Computed values

C12H17BrO2 (space group P-1) by r²SCAN+rVV10 => ΔHf -0.21 eV/atom
Zn2RuLa2 (space group C2/m) by r2SCAN meta-GGA => ε″ (interband, 3 eV) 12, ε″ (interband, 5 eV) 5.8